Calculated properties

crystal & space group & method & result \\
\hline
K6Cl5F & C2/m & r2SCAN+rVV10 & mean Bader basin volume (K) 21.1 Å³; mean Bader basin volume (Cl) 37.8 Å³; mean Bader basin volume (F) 22.2 Å³ \\
SrScIn2 & Pmma & DFT (r2SCAN) & unscreened plasma energy of free electrons 3.58 eV; least unscreened plasma energy over polarisations 3.11 eV; lowest plasmon 11.47 eV; sunlight absorbed by an opaque piece 44 %; daylight through a 10 nm film 24 %; width of hyperbolic range 0.00 eV \\
Cs2K3TlBr6 & C2/m & r2SCAN shifted to the HSE06 gap + spin-orbit coupling & refractive index at long wavelengths 1.72; electronic permittivity 2.94; refractive index at 589 nm 1.75; birefringence at long wavelengths 0.015; birefringence at 589 nm 0.018; Abbe number 25 \\
CoMn2Fe3(PO4)6 & P1 & r2SCAN+U & field gradient Vzz (Co) 15.5 ×10²¹ V/m²; field gradient's asymmetry (Co) 0.72; quadrupole coupling size (Co) 158 MHz; highest NQR line (Co) 31.9 MHz \\